HSE06@PBE predicts that α-cristobalite silica in P41212 (+3.38% shear deformation between [110] and [001]) has a theoretical band gap of 7.4 eV. In the lab, unstrained SiO2 (phase not stated) shows a band gap of 9.0 eV (indirect).